Computed values

With HSEsol, we obtain for MoMn₂Si (C2/m, No. 12) a bulk modulus B0 of 302 GPa.
Calculations on CuIn₂ (Fm3̄m, No. 225) with PET-MAD-S 1.6 (machine-learned potential) yield a bulk modulus B0 of 63 GPa.
Calculations on PdAuIn₂ (Fm3̄m, No. 225) with PBEsol yield a bulk modulus B0 of 116 GPa.
Calculations on MgZn₃Se₂TeS (Cm, No. 8) with PBEsol yield a bulk modulus B0 of 58 GPa.
Calculations on Au₅Ag₆Sn (Immm, No. 71) with PET-MAD-S 1.6 (machine-learned potential) yield a bulk modulus B0 of 100 GPa.
With PET-OMat-S (machine-learned potential), we obtain for Ba₄Ni₇PtP₁₂ (P1̄, No. 2) a bulk modulus B0 of 77 GPa.
Calculations on SrPt2Zn4 (P42/mnm) with PBEsol yield a bulk modulus B0 of 102 GPa.
With PET-OMat-S (machine-learned potential), we obtain for FeCo₅Al₄ (P4/mmm, No. 123) a bulk modulus B0 of 172 GPa.
Calculations on TaPtSi (P2₁/m, No. 11) with MACE-MPA-0 (machine-learned potential) yield a bulk modulus B0 of 169 GPa.
Calculations on K₆ZnCdH₁₀ (I4̄2m, No. 121) with PBEsol yield a bulk modulus B0 of 18 GPa.
With PET-OMAD-S (machine-learned potential), we obtain for Ga₇N₄P₃ (R3m, No. 160) a bulk modulus B0 of 116 GPa.
With PET-OMat-S (machine-learned potential), we obtain for Zr₆AlAs₂ (P6̄2m, No. 189) a bulk modulus B0 of 113 GPa.
With EAM (force field), we obtain for Pt12CoNi2 (I4/m) a bulk modulus B0 of 280 GPa.
Calculations on HfCo₆Si₆ (P6/mmm, No. 191) with PBEsol yield a bulk modulus B0 of 223 GPa.
Calculations on tantalum pentoxide (Ta₂O₅) (C2/m, No. 12) with r2SCAN (remark: doubtful: it relaxed to a cell whose proportions differ from the given one's by over 8%) yield a bulk modulus B0 of 69 GPa.
With PBEsol, we obtain for LaFeSi₃ (I4mm, No. 107) a bulk modulus B0 of 123 GPa.
With PET-OMAD-S (machine-learned potential), we obtain for Y₂PtGa₂ (C2/m, No. 12) a bulk modulus B0 of 86 GPa.
Calculations on IrRh2Co3Ni2 (C2/m) with MACE-MPA-0 (machine-learned potential) yield a bulk modulus B0 of 235 GPa.
Calculations on Ru₂IrCo₂ (R3m, No. 160) with r2SCAN (remark: doubtful) yield a bulk modulus B0 of 236 GPa.
Calculations on InGa5Sb3Bi3 (Pmm2) with PET-MAD-S 1.6 (machine-learned potential) yield a bulk modulus B0 of 43 GPa.
With PBEsol, we obtain for Ta₅Ru₆Cu (Immm, No. 71) a bulk modulus B0 of 269 GPa.
With PET-OMat-S+D3(BJ) (machine-learned potential), we obtain for ordered SnS₀.₅Se₁.₅ (P1̄, No. 2) a bulk modulus B0 of 38 GPa.
Calculations on CaCuBi (P63mc) with r2SCAN (remark: doubtful: it relaxed to a cell whose proportions differ from the given one's by over 8%) yield a bulk modulus B0 of 43 GPa.
Calculations on Na₄AgCl₅ (R3̄m, No. 166) with PBEsol yield a bulk modulus B0 of 30 GPa.